Compound, Space group, Functional, Average distance from the Hg site to its first coordination shell [Å]
Cd2Hg4SOTe4, C2, r2SCAN, 2.732
Hg3TeS2, C2, r2SCAN, 2.867
Hg5ZnS5Te, Cm, r2SCAN, 2.939